First-principles data

compound & space group & system & theory & remark & result & measured \\
\hline
BaCo2Ge2 & I4/mmm & (001) surface, another cut, no spin & PBE & - & surface energy 0.90 J/m2 & - \\
TlVO3 & Pbcm & - & r2SCAN & - & electron self-trapping energy 0.59 eV; depth of the self-trapped electron's level 1.48 eV; electron hopping barrier 0.08 eV & - \\
Ga$_3$PdSr & #63 & - & r2SCAN & - & volume 20.1 Å³/atom & - \\
Bi$_2$O$_2$Se & #139 & (101) face & r2SCAN+rVV10 & - & surface energy 0.66 J/m2 & - \\
CaHRaSb & #129 & - & r2SCAN & - & magnetic moment 0.00 μB/atom & - \\
HPbPt$_3$ & #221 & (221) face & r2SCAN+rVV10 & perhaps lowered by a distortion & surface energy 0.34 J/m2 & - \\
AgPtSr$_2$ & #38 & - & PBE & - & formation energy -0.57 eV/atom & - \\
Li$_5$O$_6$Tc & #12 & - & r2SCAN+rVV10 & - & volume 8.3 Å³/atom & - \\
YAuS2 & P63/mmc & - & r2SCAN+rVV10 & - & magnetic moment 0.00 μB/atom & - \\
gold Σ = 11 (113) CSL boundary containing hafnium and platinum & - & - & VASP (PBEsol) & - & boundary energy -0.051 J/m²; work of separation 2.40 J/m²; boundary expansion 0.878 Å & - \\
⅔ CN + ⅓ Br on the Si face of 3C-SiC(111) & - & - & our DFT code (LDA) & counted from the hydrogen-terminated face & added surface stress -3.29 N/m & - \\
Si: silicon with 1 Al and 1 F added, in charge state +1, structure 7fee18 & - & - & r2SCAN & - & energy from the start -0.24 eV & - \\
PbCuOBr & P21/m & - & rev-vdW-DF2 & - & volume 22.0 Å³/atom & - \\
C$_2$Pb$_2$Zr$_3$ & #166 & - & r2SCAN+rVV10 & - & formation energy -0.71 eV/atom & - \\
RbNbO3 & P-1 & - & r2SCAN+rVV10 & - & formation energy -2.75 eV/atom & - \\
10^19.4 cm⁻³ Ga-doped Si–37 at.% Ge grown at a temperature of 750 °C & - & - & our DFT code (r2SCAN) & in holes, at the solubility limit & log10 of the doping limit per cm³ 20.39 & - \\
PbSe$_2$Sr & #166 & - & r2SCAN+rVV10 & - & formation energy -1.51 eV/atom & - \\
Al$_6$ThU & #187 & - & PBE & - & formation energy -0.24 eV/atom & - \\
NbSbZr & #139 & - & r2SCAN & - & volume 21.2 Å³/atom & - \\
antiferroelectric MgO$_6$Pb$_2$W & - & - & r2SCAN & - & formation energy -2.10 eV/atom & - \\
MoC/HfO$_2$ (2.9 nm)/SiO$_2$ (0.4 nm) with 1 Al in the cap plane and 2 Pt in the contact plane & - & - & our DFT code (PBE) & - & threshold voltage 0.368 V; log10 of the gate leakage -7.57 A/cm²; channel charge 5.21 10¹²/cm²; effective work function 4.57 eV; work of separation 2.85 J/m² & - \\
10 µm thick 4H-GaN layer with a doping concentration of 1 × 10¹⁶ cm⁻³ & - & - & VASP (PBE) & - & breakdown voltage 1220 V; log10 of the tunnelling current at breakdown 0.169 A/cm²; field at which electrons ionise 10⁴ times per cm 2.71 MV/cm; holes' ionisation threshold 2.98 eV & - \\
InNa$_3$O$_8$V$_2$ & #12 & - & HSE06 & - & calculated least direct gap 5.08 eV & - \\
Br$_6$LuRb$_3$ & #14 & - & HSE06 & - & calculated least direct gap 5.83 eV & - \\
+2%-strained surface with F-Si-O-Si(NH)-Br dimer units & - & - & PBE & - & strain and crowding energy 0.65 eV per dimer; ionisation energy 5.49 eV & - \\
NTi & - & - & r2SCAN & - & calculated band gap 0.00 eV & band gap 0 eV (rock-salt (B1), a metal, no gap) \\
Li$_2$NO$_2$P & #39 & - & r2SCAN & - & magnetic moment 0.00 μB/atom & - \\
BiHZr & #129 & (001) face & r2SCAN+rVV10 & - & surface energy 0.31 J/m2 & - \\
SrAuSi & I-4m2 & - & r2SCAN & - & formation energy -0.67 eV/atom & - \\
AcISn & #164 & - & r2SCAN+rVV10 & - & exfoliation energy 11.4 meV/Å² & - \\
ClHgI & #59 & - & HSE06 & - & calculated band gap 1.83 eV & - \\
gamma-B$_3$LaO$_6$ & - & - & r2SCAN & - & hole self-trapping energy 1.14 eV; depth of the self-trapped hole's level 2.86 eV & - \\